Computed values

Al5PAs3Sb (C2, #5), C2 configuration, 50% heteroatomic pairs | HSE06 | E_rel (reference: Imm2 ordering, 20% unlike pairs) -2.698 meV per atom